Computed values

With DFT (LDA), we obtain for Y2MoWAs6 (No. 6) (remark: doubtful: it includes the strain energy of another functional's geometry) an energy of mixing from YWAs3 and YMoAs3 in the P21/m structure of -0.075 meV/atom.